First-principles data

With DFT-PBEsol, we obtain for MgYCu in P-62m, hexagonal a bulk modulus B of 65 GPa.
With MACE-MPA-0 (machine-learned potential), we obtain for MgP2 in Pna21 a bulk modulus B of 56 GPa.